{"compound": "HfO2Pd", "space_group": "R-3m", "method": "r2SCAN meta-GGA", "net magnetic moment μ [Bohr magnetons per atom]": 0.00}
{"compound": "As4InLaMg3", "space_group": "Pnma", "method": "r²SCAN+rVV10", "net magnetic moment μ [Bohr magnetons per atom]": 0.00}
{"compound": "Co4Ir5Ni", "space_group": "R3m", "method": "r2SCAN meta-GGA", "remark": "the magnetic order is undecided", "net magnetic moment μ [Bohr magnetons per atom]": 0.00}
{"compound": "rock-salt LaP", "space_group": "Fm-3m", "method": "r²SCAN+rVV10", "net magnetic moment μ [Bohr magnetons per atom]": 0.00}
{"compound": "C2FeTh", "space_group": "Cc", "method": "r2SCAN meta-GGA", "net magnetic moment μ [Bohr magnetons per atom]": 0.00}
{"compound": "AuGaTi2", "space_group": "I4/mmm", "method": "r2SCAN meta-GGA", "remark": "the magnetic order is undecided", "net magnetic moment μ [Bohr magnetons per atom]": 0.47}
{"compound": "Cd2Zn3O5", "space_group": "Cmc21", "method": "r2SCAN meta-GGA", "net magnetic moment μ [Bohr magnetons per atom]": 0.00}
{"compound": "double perovskite Ba2CaO6Te", "method": "r²SCAN+rVV10", "net magnetic moment μ [Bohr magnetons per atom]": 0.00}